Calculated properties

CaIn2PbBr6 (R3), -1.5% uniaxial strain along [0001]
functional: GGA-PBEsol
static dielectric constant: 14.5

Ca3Al2Te6 (R3)
functional: GGA-PBEsol
remark: doubtful
static dielectric constant: 12.3

MgSc2SeSTe2 (P1)
functional: r²SCAN
static dielectric constant: 8.3

Sc3In3AlN7 (R3m)
functional: GGA-PBEsol
static dielectric constant: 42.3

CsTiO6Br (P312)
functional: r²SCAN
static dielectric constant: 10.9

Mg3MoO6 (R3)
functional: GGA-PBEsol
static dielectric constant: 18.3

CuAlSTe (I212121)
functional: GGA-PBEsol
remark: doubtful
static dielectric constant: 10.9

CdZn5SSe5 (Cm)
functional: GGA-PBEsol
remark: doubtful
static dielectric constant: 10.1

Cd2GeSiAs2P2 (C2)
functional: GGA-PBEsol
remark: doubtful
static dielectric constant: 16.0

Na2CaGeCl6 (R3), under an applied pressure of 0.5 GPa
functional: r²SCAN
static dielectric constant: 13.3

SiC2N4 (Pn-3m), at 1 GPa
functional: r²SCAN+D4
static dielectric constant: 4.5

MgAlInS4 (P222)
functional: r²SCAN+D3(BJ)
static dielectric constant: 7.6

ordered ScAl0.5Ga0.5WO6 (P-3)
functional: GGA-PBEsol
static dielectric constant: 31.1

FrKCl2 (R-3m)
functional: GGA-PBEsol
static dielectric constant: 6.1

irarsite (IrAsS) (P213)
functional: GGA-PBEsol
static dielectric constant: 19.4

ordered ZnSn0.5Ge0.5N2 (I-4)
functional: r²SCAN
remark: doubtful
static dielectric constant: 11.3

K2NiF4-type Ca2SiO4 (I4/mmm)
functional: GGA-PBEsol
static dielectric constant: 16.1

MgGa2Se3Te (P1)
functional: r²SCAN
static dielectric constant: 9.2

Al3B4N7 (R3m)
functional: GGA-PBEsol
static dielectric constant: 9.6

Li2AlBSe4 (I-4)
functional: r²SCAN+D4
static dielectric constant: 7.4

K3CdH5 (I4/mcm)
functional: r²SCAN
static dielectric constant: 8.5

Cs3Ag3As2 (R-3m)
functional: GGA-PBEsol
static dielectric constant: 13.0

NaLiH4O2BrI (Pm), at 8 GPa
functional: r²SCAN
static dielectric constant: 6.0

ordered Ba2Si0.5Ge0.5S2Se2 (Pm), +0.75% uniaxial strain parallel to [010]
functional: GGA-PBEsol
static dielectric constant: 12.7

LaCoPoO6 (P312)
functional: GGA-PBEsol
remark: doubtful
static dielectric constant: 18.7

HgBe3S2Se2 (Cmm2)
functional: GGA-PBEsol
static dielectric constant: 10.3

ordered Sn0.75Ge0.25O2 (P-4m2)
functional: GGA-PBEsol
static dielectric constant: 15.8

ordered Mg0.4Hg0.2Zn0.4Se (I-4m2), under an applied pressure of 0.5 GPa
functional: GGA-PBEsol
remark: doubtful
static dielectric constant: 11.1

Cd3Zn3S5Se (P3m1)
functional: GGA-PBEsol
remark: doubtful
static dielectric constant: 9.8

Mg2GeO4 (Fd-3m)
functional: r²SCAN
static dielectric constant: 8.0

LaYO3 (R-3)
functional: r²SCAN
static dielectric constant: 18.6
experimental value: LaYO3 (Pnma): static permittivity = 29 (film, La2O3 and Y2O3 combined 1:1)

Cs2PoBrCl5 (I4mm), +1% equibiaxial strain in (100)
functional: r²SCAN
static dielectric constant: 7.0